Simulation summary

crystal & symmetry & method & real part ε_1 of the complex permittivity for 633 nm light & dielectric loss factor ε″ at 633 nm wavelength \\
\hline
Bi₃Pd₂Sr & C2/m, No. 12 & r2SCAN+rVV10 & -7.3 & 19 \\
Pt₁₀YSr & Pmmm, No. 47 & r²SCAN & -11 & 22 \\